Crystal; Symmetry; System; measured; Theory; Remark; Computed bandgap [eV]
triclinic Hf4NbVSe6Te6; P1, no. 1; -; -; HSE06; -; 0.00
tetragonal CrPt4Au3; I4/mmm, no. 139; -; -; PBEsol+DMFT; -; 0.00
trigonal Ca3Mg2Cu2P4; P-3m1, no. 164; -; -; GW (G0W0@HSE06); -; 1.14
rhombohedral InGa2BN4; R3m, no. 160; -; -; revM06; -; 3.99
Sr4Ni3PdIn4; Pm; +1% biaxial strain in the (010) plane; -; r2SCAN; -; 0.00
Mn2Pb; P-62m; -; -; PBEsol; -; 0.00
triclinic C8H12S4; P-1, no. 2; under 1.5 GPa pressure; -; r²SCAN+D4; -; 1.63
NiCu6Al7; P2/m; -; -; HSE06; -; 0.00
Hf2TaW6; C2/m; -; -; r2SCAN; -; 0.00
cubic Y2V2O7; Fd-3m, no. 227; biaxially strained by +1.5% in the (111) plane; -; r2SCAN; -; 0.00
Ca3In2O5Se; P4/mmm; -; -; HSE06; -; 1.99
tetragonal CoIn3; P4_2/mnm, no. 136; +2.25% [110] uniaxial strain; -; r2SCAN; -; 0.00
tetragonal SrNi2P2; I4/mmm, no. 139; biaxially strained by +2.4% in the (110) plane; unstrained SrNi2P2 (phase not stated): band gap 0 eV (a metal, no gap); HSE06; -; 0.00
2H-molybdenum(IV) telluride; P6_3/mmc, no. 194; -; band gap 1.0 eV (2H, bulk, indirect); r²SCAN0; -; 1.92
monoclinic Ni7Zn3; C2/m, no. 12; without spin polarization; -; HSE06; -; 0.00
monoclinic Cd3Zn4SSe6; Cm, no. 8; -; -; HSE06; -; 1.91
orthorhombic C8O4Te2; Pca2_1, no. 29; -; -; LDA; -; 1.31
α-CdSO4; Pmn21; -; -; PBEsol; -; 3.22
tetragonal NaMgAsO4; I-4, no. 82; -; -; HSE06; -; 5.79
hexagonal Sr2NiAu; P6_3/mmc, no. 194; -; -; PBEsol; -; 0.00
rhombohedral Al7P2As2Sb3; R3m, no. 160; -; -; HSE06; -; 1.09
InGaAlN3; I212121; -; -; HSE06; doubtful: a label or description may not fit the structure that was computed; 2.53
orthorhombic PdNiPtSi2; Pmc2_1, no. 26; +2.4% biaxial strain parallel to (100), zero out-of-plane strain; -; HSE06; -; 0.00
trigonal WMo2O8; P-3m1, no. 164; -; -; N12-SX; -; 0.00